First-principles data

crystal	space group	theory	computed band-gap energy [eV]	expt.
lonsdaleite (C)	P6₃/mmc, No. 194	rSCAN	3.62	C (diamond, Fd-3m): band gap 5.47 eV (undoped)